When a Ga atom (bonded to 4 O; 3.23 Å from the defect) at interstitial H (charge -1; as a hydroxyl; nearest metals Zn at 2.4 Å, In at 2.6 Å, In at 3.0 Å, Ga at 3.2 Å and Ga at 3.2 Å) in low-density amorphous InGaZnO4 (5.24 g/cm³) is calculated with HSE06 on r2SCAN geometries (remark: such values missed their lab check; a learned potential made the glass; metals trap two of the electrons, and in HSE06 such forms are almost never as stable as charge +1; includes a lasting rearrangement of the glass), the ⁷¹Ga quadrupolar coupling constant C_Q is -22.6 MHz.